With r2SCAN, we obtain for Rb₂AgHoF₆ (P4/mcc) (remark: doubtful: it includes the strain energy of another functional's geometry) a ΔE vs. I4/m order of 33.19 meV per atom.
Calculations on Sr2ScNbO6 (P4/mcc) with PBEsol yield a ΔE vs. I4/m order of 20.69 meV per atom.